Relaxed structures from a DFT study of interstitial H near the interface of GeO2 on Ge(111)

They can include metastable forms and reference structures, such as a clean host or a free molecule. Learned potentials proposed many of the starting structures, and made any amorphous part.

A periodic cell (Ge238H9O128, charge -1), relaxed in HSE06:
375
Lattice="10.0349 10.4286 0 -14.0489 10.4286 0 0.332 0.7601 27.855" pbc="T T T"
Ge -9.85 10.613 0.791
Ge 2.169 10.601 0.818
Ge -7.876 14.113 0.819
Ge 2.087 3.611 0.949
Ge -7.952 7.188 0.878
Ge 4.094 7.219 0.882
Ge 4.159 14.063 0.853
Ge -0.137 0.288 1
Ge -0.025 7.132 0.977
Ge -2.15 10.722 0.985
Ge 0.067 14.037 0.982
Ge -2.031 17.567 0.998
Ge -1.972 3.741 1.142
Ge -3.895 7.251 1.216
Ge -5.924 10.647 1.183
Ge 6.115 10.642 1.197
Ge -3.961 14.169 1.152
Ge -5.883 17.691 1.238
Ge -12.021 9.546 1.486
Ge 0.008 9.539 1.488
Ge -5.956 5.995 1.625
Ge 2.089 6.011 1.602
Ge -9.894 12.938 1.63
Ge 0.075 16.434 1.617
Ge -7.959 16.455 1.631
Ge 2.129 12.924 1.656
Ge 0.057 2.573 1.827
Ge -7.958 9.444 1.799
Ge 4.074 9.46 1.827
Ge -5.962 12.993 1.86
Ge -1.949 12.991 1.861
Ge 6.085 12.979 1.887
Ge -1.945 6.024 1.988
Ge -3.946 16.449 2.007
Ge -3.963 9.514 2.053
Ge 8.08 9.52 2.074
Ge -5.95 6.001 4.123
Ge 2.078 6.016 4.095
Ge -11.97 9.525 4.055
Ge 0.061 9.52 4.055
Ge -9.925 12.957 4.122
Ge 2.112 12.951 4.138
Ge -7.949 16.437 4.126
Ge 0.069 16.442 4.106
Ge -7.95 9.49 4.242
Ge 0.086 2.556 4.261
Ge 4.099 9.494 4.261
Ge -5.96 13.002 4.295
Ge -1.927 12.976 4.288
Ge 6.087 12.999 4.314
Ge -1.931 6.016 4.394
Ge -3.937 9.503 4.442
Ge -3.931 16.442 4.41
Ge 8.111 9.506 4.458
Ge 4.086 4.86 4.941
Ge -9.987 8.334 4.971
Ge 2.055 8.337 4.963
Ge -11.937 11.815 4.986
Ge -7.956 11.815 5.048
Ge 0.103 11.805 5.003
Ge 2.076 15.284 4.951
Ge -3.985 4.89 5.105
Ge 0.123 4.87 5.062
Ge -5.969 8.29 5.068
Ge 6.08 8.292 5.079
Ge -1.881 8.363 5.104
Ge 4.086 11.817 5.063
Ge -3.944 11.855 5.11
Ge 8.111 11.86 5.112
Ge -5.988 15.316 5.107
Ge -1.881 15.294 5.08
Ge -3.88 18.793 5.108
Ge 4.084 4.863 7.41
Ge 2.074 8.336 7.447
Ge 2.074 15.289 7.416
Ge -3.975 4.892 7.549
Ge 0.12 4.863 7.502
Ge -9.972 8.338 7.456
Ge -5.965 8.314 7.516
Ge 6.085 8.307 7.523
Ge -11.942 11.822 7.463
Ge -7.946 11.832 7.493
Ge 0.102 11.816 7.479
Ge 4.1 11.834 7.503
Ge -3.937 11.858 7.534
Ge 8.112 11.855 7.537
Ge -1.886 15.29 7.519
Ge -1.905 8.355 7.559
Ge -5.98 15.318 7.552
Ge -3.905 18.783 7.565
Ge 0.09 0.264 8.317
Ge 2.125 3.708 8.321
Ge -1.926 3.759 8.291
Ge -7.978 7.153 8.301
Ge 0.104 7.169 8.321
Ge 4.067 7.154 8.3
Ge 6.11 10.647 8.278
Ge -9.942 10.665 8.276
Ge -5.935 10.653 8.28
Ge -1.925 10.694 8.314
Ge 2.11 10.658 8.284
Ge 0.12 14.134 8.335
Ge -7.998 14.151 8.322
Ge -3.934 14.188 8.305
Ge 4.044 14.154 8.329
Ge -1.903 17.596 8.343
Ge -3.946 7.207 8.371
Ge -5.944 17.631 8.381
Ge -1.935 3.77 10.722
Ge 6.126 10.65 10.717
Ge -9.917 10.676 10.722
Ge -5.915 10.664 10.72
Ge 2.141 10.665 10.73
Ge -3.942 14.204 10.741
Ge 2.138 3.727 10.796
Ge -7.963 7.145 10.767
Ge 4.083 7.145 10.768
Ge -3.966 7.205 10.845
Ge 0.111 7.159 10.758
Ge -1.925 10.712 10.758
Ge 10.126 10.708 10.762
Ge -8.014 14.151 10.779
Ge 0.135 14.154 10.809
Ge 4.028 14.156 10.785
Ge -1.901 17.585 10.787
Ge -5.961 17.63 10.858
Ge -11.929 9.511 11.442
Ge 0.11 9.513 11.411
Ge -5.964 13.008 11.437
Ge 6.079 12.996 11.413
Ge 0.081 2.631 11.519
Ge -7.914 9.481 11.486
Ge 4.14 9.467 11.528
Ge -1.925 13.06 11.53
Ge -1.919 6.07 11.6
Ge -3.917 9.546 11.631
Ge 8.13 9.548 11.628
Ge -5.985 6.021 11.704
Ge 2.098 6.033 11.697
Ge -9.958 12.937 11.71
Ge 2.09 12.928 11.71
Ge -7.986 16.441 11.693
Ge -3.927 16.496 11.652
Ge 0.091 16.462 11.717
Ge -11.926 9.49 13.837
Ge 0.107 9.491 13.798
Ge -5.967 13.041 13.838
Ge 6.078 13.022 13.807
Ge -7.869 9.476 13.907
Ge 0.081 2.674 13.95
Ge 4.195 9.448 13.968
Ge -1.923 13.101 13.962
Ge -1.958 6.054 14.051
Ge -3.902 9.571 14.11
Ge 8.149 9.57 14.104
Ge -3.963 16.482 14.12
Ge -6.014 5.966 14.216
Ge 2.045 6.08 14.201
Ge -9.973 12.878 14.233
Ge 2.075 12.86 14.231
Ge -8.014 16.381 14.196
Ge 0.037 16.506 14.227
Ge -3.935 4.826 14.732
Ge -1.838 8.402 14.737
Ge -12.12 11.734 14.733
Ge -0.079 11.718 14.732
Ge -3.96 11.98 14.663
Ge 8.084 11.979 14.663
Ge -5.893 8.352 14.847
Ge -9.907 8.505 14.78
Ge 2.108 8.498 14.761
Ge -7.816 11.747 14.751
Ge 4.239 11.736 14.753
Ge -5.948 15.26 14.814
Ge -3.843 18.846 14.781
Ge 6.203 8.309 14.88
Ge 3.967 4.761 15.035
Ge 0.009 4.935 14.951
Ge 1.959 15.169 15.035
Ge -1.99 15.345 15.002
H -3.697 4.603 16.215
O -2.093 2.155 16.337
O -4.117 12.575 16.338
H -5.815 15.081 16.322
O -7.214 11.266 16.358
O 4.859 11.256 16.36
O -12.779 11.513 16.384
O -0.751 11.456 16.372
O -1.417 8.558 16.479
O 2.038 9.033 16.481
O -9.843 9.088 16.486
O -3.465 19.059 16.524
O 6.59 8.283 16.637
O -5.757 8.488 16.629
O 1.756 14.69 16.738
O 3.813 4.357 16.764
O 4.119 7.347 17.197
O -5.648 5.778 17.325
O -8.082 7.102 17.349
Ge -1.316 10.087 17.309
O -0.799 17.206 17.349
Ge -3.304 20.586 17.343
Ge 0.309 5.311 17.392
O 1.577 6.512 17.387
Ge -1.755 15.745 17.453
Ge -6.402 7.309 17.737
Ge -9.591 7.897 17.743
Ge 2.541 7.897 17.712
O -7.746 16.069 17.706
Ge 5.742 7.29 17.797
O -2.958 10.416 17.818
O 9.143 10.528 17.939
Ge -3.863 11.903 17.912
Ge 8.18 11.982 17.94
O 4.38 13.449 17.95
Ge -7.055 11.724 18.014
Ge 4.99 11.81 17.996
O 1.228 3.981 18.109
O -7.73 13.326 18.11
Ge 2.962 3.876 18.192
Ge 0.994 14.264 18.234
O -0.715 14.59 18.271
Ge -5.013 4.564 18.411
O -3.276 4.554 18.425
O -0.903 6.015 18.439
O -3.117 16.265 18.419
O 1.152 12.541 18.457
O -10.776 12.613 18.487
O -12.15 10.028 18.611
O -0.195 9.969 18.632
O -5.429 11.65 18.624
O 6.605 11.713 18.633
O -0.995 2.781 18.827
O -2.922 13.08 18.785
Ge -7.21 14.824 18.804
O -7.927 10.544 18.918
O 4.037 10.703 18.899
O -5.48 14.861 18.892
Ge -2.393 5.796 19.294
O -3.403 7.225 19.273
O -6.181 7.763 19.393
O 5.866 7.84 19.436
O -9.586 8.403 19.398
O 2.549 8.423 19.355
O -5.451 17.652 19.375
O 3.558 4.851 19.522
Ge -11.548 11.415 19.5
Ge 0.425 11.351 19.512
O 1.744 15.163 19.523
Ge -4.491 16.187 19.463
O -5.497 4.983 20.016
Ge -8.936 9.852 20.132
Ge 3.112 9.904 20.112
Ge -4.672 7.873 20.289
Ge 7.361 7.991 20.344
O 1.165 1.568 20.429
Ge -0.228 2.596 20.39
O -4.381 9.583 20.376
O 7.675 9.693 20.382
Ge -2.279 12.928 20.408
O -7.843 14.905 20.425
O -0.862 11.938 20.503
O 1.685 10.79 20.565
O -10.277 10.876 20.556
Ge 3.007 14.901 20.7
Ge -9.508 15.062 20.937
O -2.13 5.406 20.956
O 0.32 4.098 21.054
O 3.306 13.241 21.087
O -1.781 14.447 21.055
O -4.127 15.959 21.135
O -1.523 1.92 21.343
O -3.613 12.247 21.292
O 4.032 9.592 21.536
O -8.025 9.523 21.561
O 0.253 6.843 21.653
Ge -4.168 10.657 21.718
Ge 7.911 10.767 21.725
H 2.596 12.917 21.669
O -1.63 17.139 21.723
Ge -0.635 5.332 21.869
O 4.511 6.057 21.923
O -4.796 7.123 21.86
O -10.011 13.686 21.882
O -6.886 17.663 21.907
Ge -2.609 15.687 21.966
O 2.743 16.049 21.982
O -2.885 9.918 22.642
O 9.208 9.986 22.597
O -5.665 10.81 22.584
O 6.421 10.911 22.596
O -1.764 19.917 22.595
O 0.103 9.584 22.73
Ge -6.083 6.508 22.872
Ge 5.805 6.729 22.885
Ge 0.686 7.961 22.917
Ge -1.212 18.291 22.94
O 2.401 7.983 23.173
Ge -8.152 8.917 23.191
Ge 3.759 9.079 23.188
H -0.945 4.966 23.297
O 0.484 18.316 23.269
O -11.904 12.23 23.363
Ge 1.072 13.3 23.395
H -2.86 15.324 23.404
H -5.504 11.131 23.48
H 6.575 11.187 23.508
Ge -10.593 13.369 23.486
O -6.831 7.883 23.631
O 5.119 8.1 23.7
Ge -11.981 10.589 23.939
O -0.359 12.205 23.867
O -5.513 5.404 24.129
O -7.742 15.925 24.058
O 2.842 4.404 24.211
Ge -0.167 10.542 24.197
O 0.462 14.833 24.224
O -0.164 7.335 24.315
Ge -3.036 9.695 24.343
O 3.738 10.408 24.304
Ge -4.881 20.239 24.306
O -8.064 10.192 24.391
O -2.099 17.887 24.387
O -9.337 12.733 24.532
O -3.681 8.105 24.572
O -5.269 18.579 24.578
O 2.233 12.824 24.832
O -4.112 10.94 24.933
O -3.349 20.752 24.909
O 7.969 10.884 24.974
O -1.504 9.873 25.097
O -10.745 10.298 25.135
O 1.154 10.179 25.294
Ge -9.232 11.14 25.271
Ge 2.564 11.219 25.346
O -2.126 3.096 25.781
Ge 2.923 5.058 25.817
Ge -5.931 5.357 25.83
Ge 0.387 6.73 25.825
O -4.16 13.549 25.796
Ge 0.815 15.369 25.799
Ge -7.905 15.957 25.806
O -2.82 5.794 25.868
O 2.118 6.595 25.898
O -2.208 15.555 25.925
O -4.893 16.206 25.937
Ge -1.573 17.179 25.873
O -0.163 5.078 25.96
Ge -3.692 7.276 26.083
O 0.132 16.984 26.067
Ge -5.573 17.788 26.078
O 2.444 15.794 26.242
O 4.499 5.551 26.329
O -7.279 17.505 26.324
Ge -3.961 11.915 26.363
Ge 8.086 11.9 26.383
O -5.339 6.877 26.487
Ge -1.742 4.608 26.58
Ge -3.744 15.049 26.594
O 4.796 14.601 26.937
O -7.245 14.734 26.889
O 2.358 3.967 27.049
O 3.108 11.183 27.01
O -8.891 11.315 26.958
O -0.159 7.734 27.118
O 0.261 14.361 27.121
O -2.173 18.2 27.137
O -0.407 1.313 27.189
H -7.648 8.088 27.215
H 4.414 8.141 27.223
O -2.422 11.765 27.179
O -3.182 8.343 27.347
O -5.354 11.404 27.277
O 6.69 11.403 27.29
O -5.121 18.822 27.386
